Simulation summary

| Crystal | Space group | Functional | Result |
|---|---|---|---|
| AgP15 | P-1 | r²SCAN+rVV10 | electron mass (at 18° from [1−10]) 0.61 m_e; electron mass (at 17° from [11−1]) 0.90 m_e; electron mass (at 24° from [111]) 1.7 m_e |
| Sr3GeSe4 | #25 | r²SCAN+rVV10 | electron mass (along c) 0.34 m_e; electron mass (along a) 0.49 m_e; electron mass (along b) 11 m_e |
| Ca2ZrMoO6 | P21/c | r²SCAN+U | electron mass (at 2° from the normal to the ab plane) 1.2 m_e; electron mass (along b) 1.8 m_e; electron mass (at 2° from a) 1.9 m_e |
| potassium dysprosium protactinium sulfide K3Dy3PaS8 | #166 | r²SCAN+rVV10 | electron mass (in the ab plane) 0.83 m_e; electron mass (along c) 0.89 m_e |